Computed values

When a Ga atom (neighbours O at 1.80, 1.82 and 1.90 Å; nearest metal Ga at 2.95 Å; 1.76 Å from the defect) with the most spin in its sphere at an O vacancy (charge +1; the missing O was bonded to 2 Ga and 1 Zn; nearest metals Ga at 1.8 Å, Ga at 1.8 Å, Zn at 2.2 Å, Ga at 3.2 Å and In at 3.4 Å) in amorphous InGaZnO4 of low density (5.24 g/cm³) is calculated with HSE06 on r2SCAN geometries (remark: not checked against measurements; a learned potential made the glass; this method's Ga and In couplings were 30 to 70% too small in two measured radicals; the isotropic part lacks core polarization; this form is never the stable one in HSE06), the isotropic average Tr(A)/3 of the ⁶⁹Ga hyperfine tensor is 850 MHz, the smallest-magnitude principal value of the ⁶⁹Ga hyperfine tensor is 798 MHz, the ⁶⁹Ga hyperfine tensor eigenvalue of second-largest magnitude is 803 MHz and the principal ⁶⁹Ga HFCC (largest in magnitude) is 947 MHz.

We ran transition-state theory on rev-vdW-DF2//r2SCAN+rVV10 on aniline adsorbed on SiO2(101) (α-cristobalite, 4.9 surface Cl/nm²) (1.63 nm² slab cell, gas phase at 10 Pa) (remark: not checked against measurements) and found that its log10(equilibrium coverage) of the molecularly adsorbed species at 250 °C, as a fraction of sites and with reactions neglected is -9.3.

We ran r2SCAN-D4//ωB97X-D3(BJ) on the gas-phase dissociative ionization e⁻ + PhCHO → Ph⁺ + HCO + 2 e⁻ (parent molecule: benzaldehyde) and found that its thermochemical threshold at 0 K is 12.23 eV.

When the reaction H2O → OH* + H* (dissociative adsorption) on pristine Mo(110) surface (1.12 nm² surface cell) is calculated with transition-state theory on rev-vdW-DF2//r2SCAN+rVV10 (remark: r2SCAN+rVV10 missed its lab check on barriers), the log10(k/s⁻¹) from the adsorbed state at 100 °C is 9.6, the log10(k/s⁻¹) from the adsorbed state at 200 °C is 10.1, the log10(k/s⁻¹) from the adsorbed state at 300 °C is 10.5 and the log10(k/s⁻¹) from the adsorbed state at 400 °C is 10.7.

We ran rev-vdW-DF2 on CHCHCCH2O adsorbed on the Ru (10-15) facet and found that its nearest-neighbour C_ads–Ru_surf distance is 2.08 Å, its nearest-neighbour O_ads–Ru_surf distance is 2.05 Å, its maximum C–H bond distance in the adsorbate is 1.12 Å, its longest C–C bond in the adsorbed species is 1.51 Å and its carbon–oxygen bond length in the adsorbate is 1.43 Å.

When the reaction [C5HF6O2]* + MoO2Cl2 → Cl* + [C5HF6O2]MoO2Cl at a full inhibitor layer of hexafluoroacetylacetone (enol) (bound by Hhfac + NH2* → C5HO2F6* + NH3; 1.7 per nm²), less one molecule per cell, on amorphous Si3N4, surface groups: 4.3 NH2/nm² + 4.3 NH/nm² (1.16 nm² slab cell, gas phase at 10 Pa) is calculated with transition-state theory on r2SCAN+rVV10 (remark: not checked against measurements; its edge-sharing tetrahedra may be unusually reactive; one patch of a glass that a learned potential made; the slab has a lower form; with estimated vibrations), the log10 of the frequency factor for reaction of the adsorbed molecule in s⁻¹ at 400 °C is 13.2 and the log k (base 10, k in s⁻¹) for the surface reaction from the adsorbed state at 400 °C is -5.7.

When an unsupported (001) nanosheet comprising 6 cationic layers of orthorhombic Pca21-Hf0.5Zr0.5O2 (P ∥ c, alt. Hf/Zr planes, Cl⁻ ads. on (+) face, H⁺ ads. on (−) face, 1 each per 26 Å²) is calculated with HSE06 on r2SCAN+rVV10 geometries (remark: not checked against measurements; sensitive to the arrangement of H; the k-mesh can miss a band edge), the ionization potential (IP) on the positive-polarization side is 7.55 eV, the ionisation energy I of the surface with negative bound charge is 7.09 eV, the E_vac − E_CBM at the positive polar face is 2.91 eV, the electron affinity E_vac − EC on the side with negative bound polarization charge is 2.45 eV and the calculated energy gap (counting any surface states) is 4.65 eV.

When the etch step (*O)2(*SiH)SiH + HCl(g) → (*O)2SiHCl + *SiH2 (HCl breaking the Si-Si dimer bond; O inserted in two of its back bonds) on Si(100)-(2×1), with one H on each dimer atom (1.18 nm² cell) is calculated with r2SCAN+rVV10 (remark: this method missed its lab check on barriers), the activation energy from the adsorbed state is 1.15 eV, the ETS relative to the separated reactants is 1.03 eV, the activation energy of the reverse reaction is 2.54 eV and the overall barrier height, max(Ej − Ei) for state j after state i is 1.15 eV.

When the reaction Hf(OCH3)3* + CH3OH(g) → Hf(OCH3)4* + H* (on O) at a top Hf atom (originally bonded to 5 O) on amorphous HfO2 with an unpassivated surface (1.19 nm² surface cell) is calculated with rev-vdW-DF2//r2SCAN+rVV10 (remark: not checked against measurements; a state may be metastable; one patch of a glass that a learned potential made), the energy of reaction for ligand uptake is -0.53 eV.

We ran transition-state theory on HSE06-D3(BJ)//r2SCAN+rVV10 on the reaction BH2* → BH* + H* (decomposition of an adsorbed fragment; the group's H moves to a surface Si atom that is three or more bonds from its site, and its B atom bonds to a surface Si atom that is bonded to its site) at the two atoms of one dimer (Si-BH2 and Si-H) on otherwise clean Si(001)-2×1 with one C atom in the nearest top site of the same kind that isn't bonded to the site (2.36 nm² surface cell) (remark: r2SCAN+rVV10 missed its lab check on barriers; the reference surface relaxed to a lower form; the surface rearranged as it relaxed) and found that its log10 of k in 1/s for the activated step at a temperature of 400 °C is 4.3, its log10 of k in 1/s for the activated step at a temperature of 600 °C is 6.3, its log10 of k in 1/s for the activated step at a temperature of 800 °C is 7.6 and its log10 of k in 1/s for the activated step at a temperature of 1000 °C is 8.4.

We ran HSE06 on r2SCAN geometries on a Zn atom (neighbours O at 1.88, 1.93 and 2.04 Å; H at 1.74 Å; nearest metal Zn at 2.96 Å; 1.74 Å from the defect) at interstitial H (charge 0; as H on metal; nearest metals Zn at 1.7 Å, Zn at 1.7 Å, Ga at 2.8 Å, Zn at 2.8 Å and Zn at 3.1 Å) in amorphous In-Ga-Zn-O (In:Ga:Zn = 1:3:6) (remark: a learned potential made the glass; the structure isn't a minimum in HSE06; this form is never the stable one in HSE06) and found that its spin-up minus spin-down s-electron count in the atomic PAW sphere is -0.016 electrons, its atomic p spin population (PAW sphere) is 0.010 electrons and its spin-up minus spin-down d occupation in the atom's PAW sphere is 0.071 electrons.

When the CsCl-type RuSi(110) slab with one Br-for-Si substitution 2.1 Å below its Ru/Si-terminated surface is calculated with rev-vdW-DF2 (remark: this method missed its lab check on pure metals), the energy to replace one silicon atom with bromine, referred to gaseous HBr less half a molecule of H2 and to solid silicon is 4.52 eV and the E_segr from a like site at 4.2 Å depth to this site (negative if exothermic) is -0.20 eV.

When 1,3-dimethylimidazol-2-ylidene adsorbed on bare W(110) (1.13 nm² cell) is calculated with rev-vdW-DF2//r2SCAN+rVV10 (remark: this method missed its lab check on desorption), the energy of molecular adsorption, with negative values meaning bound is -3.63 eV.

We ran PBE0-D3(BJ)//ωB97X-D3(BJ) on the gas-phase dissociative electron attachment e⁻ + iPrCpH → C8H11 (SMILES C[C](C)C1=CC=CC1) + H⁻ (parent molecule: 1-isopropylcyclopentadiene) (remark: not checked against measurements) and found that its thermochemical threshold at 0 K is 2.42 eV.

When a Zn atom (bonded to 4 O; 3.73 Å from the defect) at interstitial H (charge -1; as a hydroxyl; nearest metals Zn at 2.5 Å, In at 2.7 Å, Ga at 2.7 Å, Ga at 2.9 Å and Ga at 3.0 Å) in amorphous In-Ga-Zn-O (In:Ga:Zn = 2:1:2) is calculated with HSE06 on r2SCAN geometries (remark: such values missed their lab check; a learned potential made the glass; it may ionize in a larger cell; metals trap two of the electrons, and in HSE06 such forms are almost never as stable as charge +1; includes a lasting rearrangement of the glass; the sign means little, as η is near 1), the ⁶⁷Zn NMR quadrupolar coupling parameter C_Q is -19.2 MHz.

We ran B2GP-PLYP-D3(BJ)//ωB97X-D3(BJ) on the gas-phase dissociative electron attachment e⁻ + GaMe2(acac) → GaMe2⁻ + acac (acac: acetylacetonato) (remark: not checked against measurements) and found that its thermochemical threshold at 0 K is 3.93 eV.

We ran r2SCAN with spin–orbit coupling on YNi12B6 in R-3m, No. 166 (r2SCAN-optimized geometry) and found that its average carrier speed at the Fermi level is 3.09 ×10⁵ m/s.

We ran r2SCAN on HSE06 geometries on an oxygen vacancy defect (Vac_O) in rutile titanium dioxide (charge 0, spin 1, about C1 symmetry, nucleus: Ti with 6 O at 1.98 to 2.05 Å, 5.45 Å from the atom with the most spin) (remark: not checked against measurements) and found that its ⁴⁷Ti quadrupolar coupling constant is 18.6 MHz.

We ran r2SCAN+rVV10 on perovskite SrTiO3 ((110) film clamped to the lattice of SrNbO3, space group Cc) (remark: not checked against measurements) and found that its total-energy difference (strained minus stress-free cell) is 105.9 meV per formula unit, its mean biaxial stress (negative if compressive) is 8.4 GPa and its misfit strain um (biaxial, um > 0 for tension) is 3.13 %.

We ran transition-state theory on r2SCAN-D4//PBE0-D3(BJ) on the gas-phase reaction Mo(NEt2)6 → Mo(NHEt)(NEt2)5 + C2H4 (remark: not checked against measurements; the program warned about an electronic state; a species has a lower, rearranged form) and found that its lg(k∞/s⁻¹) at T = 200 °C is -14.5, its lg(k∞/s⁻¹) at T = 300 °C is -9.5 and its lg(k∞/s⁻¹) at T = 400 °C is -6.0.

We ran RPBE//r2SCAN+rVV10 on the reaction ZrCl3* + F* → Zr vacancy + ZrFCl3(g) at a top Zr atom (originally bonded to 6 F) on (-111) crystal plane of beta-phase ZrF4, as a surface (1.80 nm² surface cell) (remark: not checked against measurements; a state may be metastable) and found that its E_des of the etch product is -0.46 eV.

We ran LAK + Boltzmann transport with a constant relaxation time on Hf2Ga in I4/mcm, No. 140 (r2SCAN-optimized geometry) (remark: the same calculation in r2SCAN missed its lab check on Hall coefficients for a constant mean free path) and found that its ordinary low-field Hall coefficient RH for B ∥ a at 295 K (negative for electrons) is 1.07 ×10⁻¹⁰ m³/C, its normal Hall coefficient at 295 K in a weak magnetic field parallel to c (negative for n-type conduction) is 5.76 ×10⁻¹⁰ m³/C and its directionally averaged low-field Hall coefficient R0 at T = 295 K is 2.63 ×10⁻¹⁰ m³/C.

We ran r2SCAN+rVV10//rev-vdW-DF2 on AlF3 adsorbed on the Rh (111) facet (remark: the same calculation in rev-vdW-DF2 missed its lab check; the slab's lower magnetic state isn't used) and found that its surface binding energy of the adsorbate, Eb (negative if bound) is -1.69 eV and its formation energy E_f with respect to solid aluminum and gaseous HF and H2 is -5.48 eV.

We ran LC-ωPBE-D3(BJ)/SMD//B3LYP-D4 on the aqueous cleavage of the Si-O bond of Si(OSiH3)3-OH (a cluster model of SiO2) by F⁻ (3 further explicit waters, etchant at 1 mol/L, associative path) (remark: this method missed its lab check) and found that its Gibbs free energy of association of the separated reactants into the reactant complex at 25 °C is 25.5 kJ mol⁻¹, its Gibbs free energy of the first transition state (Si-F bond formation) relative to the separated reactants at 25 °C is 56.4 kJ mol⁻¹, its free energy of the adduct intermediate relative to the isolated reactants at 25 °C is 37.6 kJ mol⁻¹, its ΔG(TS2, Si–O cleavage + H transfer) vs. separated reactants at 25 °C is 97.7 kJ mol⁻¹ and its free energy of the product complex with respect to the isolated reactants at 25 °C is 33.0 kJ mol⁻¹.

When a Ga atom (bonded to 6 O; 3.61 Å from the defect) at an O vacancy (charge +2; the missing O was bonded to 1 In, 1 Ga and 2 Zn; nearest metals Zn at 2.4 Å, In at 2.4 Å, Zn at 2.6 Å, Ga at 2.8 Å and Ga at 3.6 Å) in amorphous In-Ga-Zn oxide (In:Ga:Zn = 1:1:2) is calculated with HSE06 on r2SCAN geometries (remark: such values missed their lab check; a learned potential made the glass; includes a lasting rearrangement of the glass), the ⁷¹Ga quadrupole coupling constant (C_Q) is 14.4 MHz.

When a two-atom system of uncharged Ne and Zn in free space (lowest-lying state found, rV(r)/(Z_1Z_2) in atomic units) is calculated with scalar-relativistic r2SCAN (remark: not checked against measurements), the screening function of the repulsive pair potential at 1 Å is 0.0111, the screening function of the repulsive pair potential at 1.1 Å is 0.00743, the screening function of the repulsive pair potential at 1.2 Å is 0.00502, the screening function of the repulsive pair potential at 1.3 Å is 0.00344, the screening function of the repulsive pair potential at 1.4 Å is 0.00240 and the screening function of the repulsive pair potential at 1.5 Å is 0.00171.

When the reaction cyclo[C(CH2CH3)CH2CH2CHCH]* → EtCpH* + H* on Ni/Si-terminated NiSi(010) (axes b < a < c) (EtCpH: 1-ethylcyclopentadiene) is calculated with rev-vdW-DF2 (remark: this method missed its lab check), the Ea from the adsorbed reactant is 0.43 eV.

We ran CCSD(T)//ωB97X-D3(BJ) on the gas-phase dissociation BOI → BO + I (remark: not checked against measurements) and found that its bond dissociation energy (BDE) at 0 K is 3.52 eV.

We ran PBEsol + defect scattering theory on carbon in an interstitial position (C_i) in Ru2Al3 in I4/mmm, No. 139 (remark: not checked against measurements; may not be converged with the cell's size) and found that its orientationally averaged specific residual resistivity (dilute limit) is 40.5 μΩ cm per at.%.

We ran rev-vdW-DF2 on *CH2C → *CHC + *H on Mo5Si3(110) (Si-terminated) (remark: this method missed its lab check; the barrier may be too low, as DFT didn't follow the whole path) and found that its Ea from the adsorbed reactant is 1.09 eV.

We ran DLPNO-CCSD(T)/CBS//B3LYP-D4 plus ωB97M-V/SMD solvation on HCl + InCl2(PH2)(H2O) → PH3 + InCl3(H2O) (in water) (1 M undissociated species in pure water, implicit solvent only) (remark: checked against only a few measurements) and found that its G(products) − G(reactants) at 25 °C is -51.1 kJ mol⁻¹.

When heavily doped InP (F-43m) with 3.12% substitution of In by Si ([Si] = 6.1×10²⁰ cm⁻³) (regular array of uncharged dopant atoms, r2SCAN+rVV10-optimized cell of the undoped host, spin-orbit effects omitted) is calculated with DFT (r2SCAN) (remark: the same calculation in HSE06 missed its lab check; the Fermi level is uncertain; the sampled k-points may miss some valleys), the Fermi level position above the VBM is 1.940 eV and the increase in the optical gap ΔEg,opt is 0.939 eV.